* Bi2WO6 (space group Aea2): DFT-PBEsol (remark: doubtful) effective mass of electrons 1.64 mₑ
* C8H6N2O2S4 (space group P-1), at 6 GPa: r2SCAN+rVV10 effective mass of electrons 0.44 mₑ
* C5H10N2O7P2 (space group P-1): r2SCAN+D4 (remark: doubtful) effective mass of electrons 7.98 mₑ
* BiTlF6 (space group R-3): hybrid DFT (HSE06) effective mass of electrons 0.66 mₑ
* Mg2Zn3O5 (space group Imm2): revTPSS effective mass of electrons 0.23 mₑ
* AgCuBi2O2Se2 (space group P-4m2): AM05 (remark: doubtful: the gap is so narrow that the bands may be inverted) effective mass of electrons 0.11 mₑ
* MgZn4S3Se2 (space group R3m): DFT (r2SCAN) effective mass of electrons 0.18 mₑ
* LiAg2InCl6 (space group R3): DFT-PBEsol effective mass of electrons 0.38 mₑ
* Sc2O3 (space group Pbca), under biaxial strain of +2.4% in the (100) plane: DFT (r2SCAN) (remark: doubtful: the result may have an error that comes from the set-up or the analysis) effective mass of electrons 2.67 mₑ
* In2GaAlP4 (space group R3m), +1.6% biaxial strain in the (0001) plane, other dimensions held: DFT (r2SCAN) effective mass of electrons 0.13 mₑ
* Pb2Mg2SSe3 (space group P4mm): DFT-PBEsol effective mass of electrons 0.23 mₑ
* anti-La2O3-type Mg3N2, under biaxial strain of +3% in the (11-20) plane: BLYP effective mass of electrons 0.16 mₑ
* H3Se2 (space group P1), under an applied pressure of 2 GPa: DFT (r2SCAN) effective mass of electrons 0.39 mₑ
* CsLi3S2 (space group P-4m2): hybrid DFT (HSE06) effective mass of electrons 0.40 mₑ
* F (space group R-3m), at 8 GPa: DFT (LDA) effective mass of electrons 1.13 mₑ
* HfSSe (space group C2/m), under an applied pressure of 3 GPa: mBEEF effective mass of electrons 0.53 mₑ